Simulation summary

Compound & Space group & Theory & Result \\
\hline
Ag2CuGeS4 & #31 & DFT-r2SCAN & energy of formation -0.28 eV/atom \\
Ca3Au2Zn & #123 & DFT-r2SCAN & colour CIELAB (L*) 76; colour CIELAB (a*) 16; colour CIELAB (b*) 13; colour CIELAB (C*) 21 \\